A bromine atom occupying a sulfur lattice site (site 1 of 3) in HfSn2S6 (hafnium tin sulfide) [P-3m1, no. 164] (1 in 24) was studied in HSE06+D3(BJ), where its calculated largest energy gap near the Fermi level equals 1.770 eV and its calculated energy of the lowest unoccupied state relative to the highest occupied state equals 0.000 eV.

Within vdW-DF3-opt1, the (100) face of LaNiAgSi2 (lanthanum nickel silver silicide) [P4/nmm, no. 129] (8.3 Å film) is found to have a near-Fermi-level density of states (DOS, window half-width ≈ 0.2 eV) of 0.650 states/eV per atom.

A germanium atom occupying an antimony lattice site in SbTeSe [C2/m, no. 12] (1 in 12) was studied in MACE-MPA-0 (machine-learned potential), where its substitutional energy equals 0.31 eV.

Within DFT-r2SCAN, a silver atom occupying a palladium lattice site in Sc5Pd4Si6 (scandium palladium silicide) [Immm, no. 71] (12.5% Ag) is found to have a cell length a of 3.988 Å, a lattice parameter b of 9.513 Å, a unit-cell edge length c of 13.21 Å, an avg. dopant–NN distance (11 neighbors) of 2.850 Å and a volumetric strain based on volume per atom of 0.605 %.

An indium atom occupying a lead lattice site (site 1 of 2) in PbCdSe2 (lead cadmium selenide) [C2/m, no. 12] (1 in 12) was studied in DFT-r2SCAN, where its substitutional energy equals 0.51 eV.

Within r2SCAN+SOC, the Nb-Pt-Zn compound NbPt9Zn2 [P4/mmm, no. 123] is found to have a near-Fermi-level density of states (DOS, window half-width ≈ 0.4 eV) of 0.596 states/eV per atom.

the (100) HfTi2SiO8 surface [Cmm2, no. 35] (9.6 Å film) was studied in DFT-HSE06, where its E_surf equals 0.90 J/m^2.

The (10-10) surface of CoCuSn6 [R-3] (3.5 Å film) was studied in DFT-r2SCAN, where its E_surf equals 0.55 J/m^2.

Within PET-OMat-S (machine-learned potential), a neutral helium interstitial in ordered CdS0.5Se0.5 [I-42d, no. 122] (40-atom cell, from the pure elements) is found to have a formation energy E_f of 0.53 eV.

FeCo6Ni2 [C2/m] was studied in DFT-PBEsol, where its volume equals 10.5 A^3/atom.

The (100) surface of BaScAu [P4/nmm] (9.6 Å film) was studied in DFT-r2SCAN, where its near-Fermi-level density of states (DOS, window half-width ≈ 0.2 eV) equals 1.280 states/eV per atom.

A silver atom occupying a platinum lattice site in platinum digermanide [Pnnm, no. 58] (1 in 8) was studied in HSE12, where its near-Fermi-level density of states (DOS, window half-width ≈ 0.4 eV) equals 0.241 states/eV per atom.

BaZrPd2Sb2 (barium zirconium palladium antimonide) [P-3m1, no. 164] was studied in DFT-r2SCAN, where its cell length a equals 4.581 Å, its unit-cell edge length c equals 8.236 Å, its density equals 7.598 g/cm^3, its average nearest-neighbor distance ⟨d_NN⟩ equals 2.884 Å and its shortest nearest-neighbor distance equals 2.728 Å.

Within DFT-r2SCAN, In2Ga3Al3P8 (indium gallium aluminum phosphide) [Pm, no. 6] is found to have a cell length a of 6.830 Å, a lattice parameter b of 3.938 Å and a unit-cell edge length c of 13.07 Å.

Within DFT-r2SCAN, the (11-20) AlTiSiN surface [P63mc, no. 186] (5.7 Å film) (remark: doubtful: the cells may differ in a second way, such as a distortion that only some of them made, so their differences needn't come from the stated change) is found to have an E_surf of 0.73 J/m^2.

Within DFT-r2SCAN, Sb substituting for Ti in KLaTi2O6 [P4/mmm] (1 in 8) (remark: doubtful: the moment doesn't fit the electron count, so bands are partly filled on this k-mesh) is found to have a calculated largest energy gap near the Fermi level of 2.421 eV and a calculated energy of the lowest unoccupied state relative to the highest occupied state of 0.000 eV.

Bi2Sb2Te3 [R-3m, no. 166] was studied in rSCAN (remark: doubtful: it includes the strain energy of another functional's geometry), where its formation enthalpy equals -0.09 eV per atom.

Within DFT-HSE06, the Ni-Rh-Ag-Cu compound NiRhAgCu3 [I4/mmm, no. 139] (remark: doubtful: it includes the strain energy of another functional's geometry) is found to have a formation enthalpy of 0.05 eV per atom.

the Y-Pd-Al compound Y3PdAl5 [P-62m, no. 189] was studied in SOGGA, where its near-Fermi-level density of states (DOS, window half-width ≈ 0.2 eV) equals 0.320 states/eV per atom.

The (001) face of Cr-Au-Ag compound CrAu8Ag2 [P-1, no. 2] (7.6 Å film) was studied in DFT-HSE06 (remark: not the ground state), where its near-Fermi-level density of states (DOS, window half-width ≈ 0.2 eV) equals 0.250 states/eV per atom, its DOS spin polarization near E_F equals -9.31 % and its largest local spin magnetic moment μ_spin equals 4.124 μB.

A neutral copper vacancy in Ti2Pt2Cu2InAl [P-4m2, no. 115] (32-atom cell) was studied in DFT (LDA), where its near-Fermi-level density of states (DOS, window half-width ≈ 0.4 eV) equals 0.488 states/eV per atom.

A neutral Al-on-Cu antisite (next to 4 Al, 6 Cu and 2 Ni) in NiCu5Al2 [P4/mmm] (32-atom cell) was studied in DFT-r2SCAN, where its near-Fermi-level density of states (DOS, window half-width ≈ 0.4 eV) equals 0.323 states/eV per atom.

Within DFT-r2SCAN, V substituting for Nb in 1T-NbS2 [P-3m1] (1 in 9) (remark: doubtful: it includes the strain energy of another functional's geometry) is found to have a substitutional energy of 0.13 eV.

the U-Cu-Bi compound UCuBi2 [P4/nmm, no. 129] was studied in r2SCAN+SOC (remark: not the ground state), where its total magnetic moment per atom equals 0.63 Bohr magnetons per atom.

Within DFT-r2SCAN, MgCd4SeTe4 [Cm, no. 8] is found to have a cell length a of 7.910 Å, a lattice parameter b of 4.567 Å and a unit-cell edge length c of 18.80 Å.

Within DFT-r2SCAN, TiVNi2SiGe3 [C2/m] is found to have a density of 7.214 g/cm^3, an average nearest-neighbor distance ⟨d_NN⟩ of 2.533 Å, a cell length a of 6.961 Å, a lattice parameter b of 8.283 Å, a unit-cell edge length c of 5.066 Å and a lattice parameter β (conventional cell) of 133.2 degrees.

Within r2SCAN+D3(BJ)-ATM, a neutral Li interstitial in Ta2Sn3Se10 [P-3m1] (45-atom cell) is found to have a near-Fermi-level density of states (DOS, window half-width ≈ 0.4 eV) of 0.341 states/eV per atom.

A neutral tin vacancy (site 2 of 2) in Pd-Ga-Sn compound Pd9GaSn2 [I4mm, no. 107] (24-atom cell, from the pure elements) was studied in DFT-PBEsol, where its formation energy E_f equals 3.50 eV.

the (100) Y2Se2Te surface [Immm, no. 71] (8.4 Å film) was studied in HSE12, where its calculated minimum vertical band gap equals 2.165 eV.

The (110) face of Sc-Zr-Ru-Co compound ScZrRuCo [F-43m, no. 216] (11.2 Å film) was studied in r2SCAN+rVV10, where its workfunction equals 4.16 eV.

Within DFT-r2SCAN, the (010) face of Rb3LaCl6 (rubidium lanthanum chloride) [C2/m, no. 12] (8.0 Å film) is found to have an electron affinity χ of 1.73 eV.

Within DFT-HSE06, the (101) face of Mg-Zr-Au compound MgZr2Au3 [P4/mmm, no. 123] (11.9 Å film) is found to have a workfunction of 3.89 eV.